Simulation summary

GGA-PBEsol run on α-cristobalite SiO2(101) surface with 4.9 single silanol groups per nm², band of the Mo-O stretch of O bonded to Mo (one mode per cell) at the reacting site before the step O-MoOCl3* + H2S → O-MoOCl2(SH)* + HCl (earlier: MoOCl4 binds at O-H and loses Cl as HCl), A_cell = 1.6 nm² (remark: not checked against measurements) finished: infrared intensity (per cell, field normal to the surface) = 10 km/mol